Calculated properties

With hybrid DFT (HSE06), we obtain for the phosphorus-carbon pair (P_Si–C_i) in 4H-carborundum (most stable geometry for each charge state) (remark: the spin is unsure; it may have changed its form; not checked against measurements) a change in formation energy at -2% biaxial strain in the (001) plane (charge +1, Fermi level at the valence band top) of 421 meV.